FePt₃Ga(010) slab [C2/c, No. 15], slab thickness = 21.7 Å by HSEsol → calculated band-gap energy 0.00 eV
A7 Sb, substitutional Sc impurity (ScSb), 1.85% Sc doping by r2SCAN (remark: doubtful: the k-mesh, or the interpolation on it, may be too coarse) → N(E) within ~0.4 eV of EF 0.171 states/eV per atom
Ba2Ag4InSn3 [C222], Al substituting for Sn (5-fold site), 1 in 9 by SevenNet-l3i5 (machine-learned potential) → ΔE_sub 0.48 eV
CsTlIn2I4 [P2/m], neutral Cs vacancy, 32-atom cell by WC → calculated largest spacing between adjacent energy levels near the Fermi level 1.323 eV, calculated E_LUMO − E_HOMO 0.105 eV
KRh₂P₂(101) slab [I4/mmm, No. 139], slab thickness = 3.7 Å by vdW-DF-cx → work function 4.10 eV
AlN [Fm3̄m, No. 225], Zn substitutional on Al (ZnAl), sublattice concentration 1/16 by BEEF-vdW (remark: doubtful) → total magnetic moment per cell 0.313 μ_B, largest local magnetic moment (spin contribution) 0.022 μ_B
CrPt(101) slab [P4/mmm, No. 123], slab thickness = 13.0 Å by PBEsol (remark: not the ground state; doubtful: the cells may be in different spin or electronic states, so their differences needn't come from the stated change) → surface energy 2.17 J m⁻²
Pd₅BiSe [P4/mmm, No. 123], Pb substitutional on Bi (PbBi), sublattice concentration 1/4 by mBEEF (remark: doubtful: the average over energy may be far from the value at the Fermi level itself, and can even change the other way) → N(E) within ~0.4 eV of EF 0.599 states/eV per atom